Q: What does DFT-r2SCAN give for RbCuHfS3 (space group Cmcm)?
A: The ΔHf is -1.5 eV per atom.

Experimentally, Ag3AsO4 (P-43n) has a formation enthalpy of -634.29 kJ/mol (298.15 K).
Task: estimate the r2SCAN+rVV10 result for Ag3AsO4 (space group P-43n) (no spin).
Answer: ΔHf -0.8 eV per atom